CdHg3S4 (space group Pm-3m)
functional: r2SCAN+rVV10
remark: doubtful: the cell and its end members may not have kept one structure
ΔE_mix vs. Fm3̄m CdS and Fm3̄m HgS: 5.162 meV atom⁻¹

Cd₃HgS₄ (space group No. 221)
functional: RPA@r2SCAN
remark: doubtful: the cell and its end members may not have kept one structure
ΔE_mix vs. Fm3̄m CdS and Fm3̄m HgS: 7.578 meV atom⁻¹